Simulation summary

transition-state theory on r²SCAN+rVV10 (no better than guessing on published processes) run on bare Mo(110) vs. monoclinic ZrO₂(1̄11) hydroxylated to 4.5 nm⁻² bridging OH, initial uptake of MoOCl4 with no inhibitor, precursor pressure at the surface 10 Pa (remark: this method missed its lab check on sticking probabilities; first steps on ideal surfaces, not a film's selectivity; this approach missed its lab check on selectivity; uptake on Mo(110) may be too high) finished: log10 of the uptake rate on Mo(110) over that on ZrO2 (250 °C) = 0.0, log10 of the uptake rate on Mo(110) over that on ZrO2 (400 °C) = 0.0, log10 of the uptake rate on Mo(110) over that on ZrO2 (550 °C) = 0.0